amorphous multicomponent oxide with In, Ga and Zn cations in a mole ratio of 3:1:2, O atom (bonded to 2 In and 2 Zn; 3.78 Å from the defect) at interstitial H (charge -1; as a hydroxyl; nearest metals Zn at 2.4 Å, Zn at 2.5 Å, Ga at 2.9 Å, Ga at 3.2 Å and In at 3.3 Å) by r²SCAN (remark: such values missed their lab check; a learned potential made the glass; it may ionize in a larger cell; metals trap two of the electrons, and in HSE06 such forms are almost never as stable as charge +1; includes a lasting rearrangement of the glass) -> ¹⁷O quadrupolar coupling constant C_Q -1.68 MHz, quadrupole asymmetry parameter η 0.78
amorphous multicomponent oxide with In, Ga and Zn cations in a mole ratio of 5:1:6, O atom (bonded to 3 In and 1 Zn at 2.12 to 2.20 Å), no defects, quench #6 by LAK on r2SCAN geometries (remark: such values missed their lab check; a learned potential made the glass) -> ¹⁷O quadrupolar coupling constant C_Q -2.40 MHz